Calculated properties

Compound, Symmetry, System, Method, Remark, CBM effective mass [mₑ]
O6Sc2SnZn, R3, -, r2SCAN, -, 0.45
Mg3S2Te4Zn3, P1, -, HISS, -, 0.20
LiMg2NTe, P4/mmm, -, r2SCAN, -, 0.18
Cd6S4TeSe, Cm, -, r2SCAN+SOC, -, 0.13
As2CsKMg2, P4mm, -, rMGGAC, -, 0.25
Br5ClSTl2, I4mm, -, r2SCAN, -, 0.39
LuMgNO, Pmma, -, HSE06, -, 0.30
GaLi2Mg2O6Tl, C2, -, r2SCAN, -, 0.33
I2Sn3Te2, C2/m, -, rVV10, -, 0.20
H6Mg2Sr, P-31m, -, optPBE-vdW, -, 0.53
CsIrO2, P-3m1, -, PBEsol, -, 0.49
TaNb3Co4Si4, P-43m, -, GAM, -, 0.23
NaAuF6, R-3, -, PBEsol, doubtful, 2.10
Br5InK2, C2, -, r2SCAN+D3(BJ), -, 0.59
Ba2CdF2Se2, P-4m2, -, mTASK, -, 0.42
ClH2I3Y2, P3m1, -, LDA, -, 0.83
MoNa2O2Te2, C2/c, -, HSE06, -, 2.21
Ga2O6Sr3, I4/mmm, -, r2SCAN+rVV10, -, 0.38
ClI3RbSTa, P1, -, PBEsol, doubtful, 1.41
CuGa2AsSeS, C2221, -, r2SCAN+D3(BJ), -, 0.08
Ba2Cu2HfS4Se, C2/m, -, r2SCAN, doubtful: the gap is so narrow that the bands may be inverted, 0.45
BAl4As4Sb, I-4m2, -, PBEsol, doubtful: the gap is so narrow that the bands may be inverted, 0.16
Br3ClHf2S4, P1, -, LDA, -, 2.18
half-Heusler BiNiY, -, at 4 gigapascals, r2SCAN, -, 0.70